DFT-PBEsol predicts that TaWCN [Pmm2] (remark: without LO-TO splitting) has a highest-frequency Γ mode without LO–TO splitting of 684 cm-1.
DFT-PBEsol gives TaZrCN [P3m1] (remark: without LO-TO splitting) a highest-frequency Γ mode without LO–TO splitting of 654 cm-1.